First-principles data

Q: What does r2SCAN+rVV10 give for t-phase Hf₀.₅Zr₀.₅O₂ (P42/nmc) with 3.12% Ca (cation-site basis) and 1.56% compensating O vacancies (O-site basis) (clamped to the polar phase's (001) plane at 0% biaxial strain, in its own lowest orientation, one quasi-random Zr16Hf15CaO63 cell)?
A: The CN_eff(Ca) is 6.6, the mean bond length at Ca sites is 2.324 Å, the CN_eff(Hf) is 6.3, the mean bond length at Hf sites is 2.127 Å, the CN_eff(Zr) is 6.5 and the mean bond length at Zr sites is 2.150 Å.

Task: estimate the r2SCAN+rVV10 result for polar orthorhombic (Pca21) ZrO₂ with Ca on 3.12% of the cation sites and compensating vacancies on 1.56% of the O sites (clamped to the polar phase's (001) plane at +3% biaxial strain, in its own lowest orientation, one quasi-random Zr31CaO63 cell).
Answer: CN_eff(Ca) 5.9, mean bond length at Ca sites 2.327 Å, CN_eff(Zr) 6.4, mean bond length at Zr sites 2.151 Å, CN_eff(O) 3.3 and mean bond length at O sites 2.153 Å

Task: estimate the r2SCAN+rVV10 result for t-phase HfO₂ (P42/nmc) with 3.12% Ca (cation-site basis) and 1.56% compensating O vacancies (O-site basis) (clamped to the polar phase's (111) plane at +2% biaxial strain, in its own lowest orientation, one quasi-random Hf31CaO63 cell) (remark: the tetragonal cell is distorted, and is tetragonal only on average).
Answer: CN_eff(Ca) 6.0, mean bond length at Ca sites 2.320 Å, CN_eff(Hf) 6.5, mean bond length at Hf sites 2.128 Å, CN_eff(O) 3.3 and mean bond length at O sites 2.133 Å

Q: What does r2SCAN+rVV10 give for Ca-doped monoclinic HfO₂ (P21/c) with Ca on 6.25% of cation sites and charge-compensating vacancies on 3.12% of O sites (clamped to the polar phase's (001) plane at 0% biaxial strain, in its own lowest orientation, one quasi-random Hf30Ca2O62 cell)?
A: The CN_eff(Ca) is 5.8, the mean bond length at Ca sites is 2.261 Å, the CN_eff(Hf) is 6.5, the mean bond length at Hf sites is 2.119 Å, the CN_eff(O) is 3.4 and the mean bond length at O sites is 2.125 Å.